Q: What does r²SCAN give for a H interstitial defect next to a Ga-site vacancy (H_i–V_Ga) in zinc-blende gallium antimonide (F-43m) (in its lowest form at each charge) (remark: not checked against measurements)?
A: The relaxation volume (charge -1, Fermi level at the valence band top) is -12.2 Å³, the relaxation volume (charge -1, Fermi level at the conduction band bottom) is -34.8 Å³, the slope of the formation energy with tensile biaxial strain in the (001) plane (charge -1, Fermi level at the valence band top, minimum over orientations) is 21 meV/%, the slope of the formation energy with tensile biaxial strain in the (001) plane (charge -1, Fermi level at the valence band top, maximum over orientations) is 59 meV/%, the slope of the formation energy with tensile strain under uniaxial stress along [110] (charge -1, Fermi level at the valence band top, minimum over orientations) is -5 meV/% and the slope of the formation energy with tensile strain under uniaxial stress along [110] (charge -1, Fermi level at the valence band top, maximum over orientations) is 48 meV/%.

Task: estimate the r²SCAN result for atomic Ga incorporated interstitially in silicon-rich a-SiN:H ([H] = 13 at.%) (charge 0, mean over cells' lowest sites) (remark: not checked against measurements; the glass is a bond-switching model).
Answer: solution energy (against bulk Ga) 1.80 eV and solution energy (against a free Ga atom) -1.04 eV

Task: estimate the HSE06 result for H-decorated Pt_Si near the interface of SiO2 on Si(001), interface model 3 (3.4 Å into the Si from interface 1) (remark: one site in one model; this method missed its lab check).
Answer: isotropic Pt-195 hyperfine coupling of the atom with the most spin (charge state -2) -17.8 MHz

Q: What does RPBE//r2SCAN+rVV10 give for the reaction Ag* + Cl* + DME(g) → Ag vacancy + AgCl(DME)(g) (DME = 1,2-dimethoxyethane) at a top Ag atom (originally bonded to 4 Cl) on AgCl(100) slab (1.81 nm² cell) (remark: not checked against measurements; the whole slab distorted, so it may not be the real surface)?
A: The overall reaction energy per atom removed is 0.38 eV.

Q: What does r2SCAN on r2SCAN+rVV10 geometries give for a substrate-free HfO2 film 5 cation layers thick, cut parallel to the (211) plane of the antipolar Pbca crystal (indexed on a 10.0 × 5.2 × 5.0 Å cell, with 4 × (O replaced by NH) on each face per 89 Å² cell) (remark: not checked against measurements)?
A: The surface energy (mean of both faces, relative to the crystal and free NH3 and H2O at 0 K) is 2.15 J/m², the energy relative to the bulk monoclinic (P21/c) phase and free NH3 and H2O at 0 K is 643.2 meV per cation, the energy of the crystal that it was cut from relative to the bulk monoclinic (P21/c) phase is 44.1 meV per cation and the energy change from the bare film (per O replaced by NH, taking up NH3 and giving off H2O, negative if favorable) is 1.074 eV.

Q: What does LAK on r2SCAN geometries give for an O atom (of a hydroxyl; neighbours Ga at 2.00 Å (which has 5 O), In at 2.17 Å (6 O), In at 2.43 Å (5 O); H at 0.981 Å; 0.98 Å from the defect) at an O vacancy holding two H (charge +2; as one H on metal and a hydroxyl; the missing O was bonded to 3 Ga; nearest metals Ga at 1.9 Å, Ga at 2.2 Å, Ga at 2.3 Å, In at 3.5 Å and Ga at 3.7 Å) in non-crystalline In-Ga oxide of metal composition In:Ga = 1:5 (remark: such values missed their lab check; a learned potential made the glass)?
A: The quadrupole coupling C_Q of ¹⁷O is 5.24 MHz and the field-gradient asymmetry η is 0.87.

Task: estimate the HSE06 result for the Bi–vacancy pair (E center) (V_Si–Bi_Si) in diamond cubic silicon (Fd-3m) (charge +1, spin 1, about Cs symmetry, nucleus: Si with 3 Si at 2.34 to 2.36 Å and 1 Bi at 2.74 Å, 4.5 Å from the atom with the most spin, mean of 2 alike) (remark: the ground state is unsure; the isotropic part lacks core polarization).
Answer: principal ²⁹Si hyperfine value (smallest in size) -21.8 MHz, principal ²⁹Si hyperfine value (middle in size) -22.0 MHz and principal ²⁹Si hyperfine value (largest in size) -43.3 MHz

Task: estimate the harmonic transition-state theory on optB88-vdW//rev-vdW-DF2 result for the reaction Al(CH3)2Cl* → Al(CH3)2* + Cl* on Al-terminated Al3Ta(110) precovered with 8.6 CH3O per nm² (1.4 nm² cell) (remark: the same calculation in rev-vdW-DF2 missed its lab check on clean surfaces' barriers; an adsorbed state may be short-lived; the layer has a lower arrangement that the search missed; the saddle has no imaginary mode on a rigid slab; the surface itself rearranges; the layer rearranges into a higher form than its reference, and a lower one may exist; may be too fast, as any rise to the separated fragments isn't counted).
Answer: log10 of the forward rate constant in s⁻¹ (200 °C) -12.2, log10 of the forward rate constant in s⁻¹ (300 °C) -8.4 and log10 of the forward rate constant in s⁻¹ (400 °C) -5.8